Computed values

1. SrYCuTe2Se (space group Cmcm): r²SCAN+rVV10 shifted to the HSE06 gap refractive index n (λ → ∞) 2.81, ion-clamped dielectric constant 7.91, n at 589 nm 3.20, birefringence Δn at long wavelengths 0.048, Δn(589 nm) 0.139, threshold energy for direct absorption of 1 per micrometer 1.81 eV
2. lanthanum manganese palladium silicide LaMnPdSi2 (space group I-4m2): r2SCAN Pd 4d PDOS per atom integrated over occupied states 9.2, DOS-weighted average of E − E_F over occupied Pd 4d states -3.74 eV, Si 3p PDOS per atom integrated over occupied states 3.1, DOS-weighted average of E − E_F over occupied Si 3p states -3.12 eV
3. Nb-V-W compound Nb8V2W (space group C2/m): r2SCAN heat of formation 0.0 eV per atom
4. lanthanum palladium chloride La6PdCl11 (space group C2/m): r²SCAN+rVV10 calculated smallest valence-to-conduction band separation at the same k-point 0.34 eV